Calculated properties

When Ir(CO) on CO-precovered Ir(111) (5.8 CO/nm²) (slab area 1.03 × 10⁻¹⁴ cm² per cell) is calculated with rev-vdW-DF2, the q_ads (Bader) is 0.02 e, the ΔWF on adsorption is -0.01 eV and the top harmonic vibrational frequency of the adsorbed species is 1968 1/cm. We ran r2SCAN+rVV10 on Mn(EtCp)2 adsorbed on hydroxylated α-Al2O3(0001), with 15.3 bridging OH per nm² (molecularly adsorbed at 0.73 per nm²) and found that its adsorbate net charge from Bader analysis is 0.01 e, its adsorbate-induced shift of the vacuum level is 0.22 eV and its unsigned net spin moment of the adsorbate by Hirshfeld population analysis is 4.99 Bohr magnetons.